Calculated properties

Formula  Symmetry  Functional  Hole mass (harmonic mean over directions) [m_e]
TeSiO4  Cmmm, No. 65  PBE+D3  0.506